Computed values

Crystal & System & Theory & Remark & net growth per cycle of molybdenum at a deposition temperature of 100 °C [atoms/nm²] & net growth per cycle of molybdenum at a deposition temperature of 200 °C [atoms/nm²] & net growth per cycle of molybdenum at a deposition temperature of 300 °C [atoms/nm²] & net growth per cycle of molybdenum at a deposition temperature of 400 °C [atoms/nm²] \\
\hline
thermal ALD of Mo on Mo(321) from Mo((CH3)3CN)2(N(CH3)2)2, then Si2H6 & doses: 10 Pa for 2 s then 100 Pa for 10 s, with 5 s purges & a mean-field microkinetic model on RPBE//rev-vdW-DF2 (worse than guessing on published processes) & this model missed its lab check; every site acts as a step edge in the model; the model has no sink for the precursor's carbon, so any that stays limits growth; saturation is unsure, as dense layers rebuild the surface; no growth of Mo, with solid MoSi2 favoured; that may be false, as this functional puts deposition too far uphill & 0.00 & 0.00 & 0.00 & 0.00 \\